[GGA-PBEsol] SrTiGeO5 [P21/c, no. 14], +2.4% (001) biaxial strain: effective mass of electrons = 1.06 mₑ
[rev-vdW-DF2] W4S3Se5 [P3m1], +2.25% uniaxial strain along [0001] (remark: doubtful): effective mass of electrons = 0.44 mₑ
[GGA-PBE] Pb4GeSe3Te2 [Cm, no. 8], in the unit cell of Pb4SnSe3Te2: effective mass of electrons = 0.18 mₑ
[GGA-PBEsol] ordered W0.5Mo0.5O3 [P21, no. 4], under uniaxial strain of +0.75% in the [100] direction (remark: doubtful: the cells may differ in a second way, such as a distortion that only some of them made, so their differences needn't come from the stated change): effective mass of electrons = 0.45 mₑ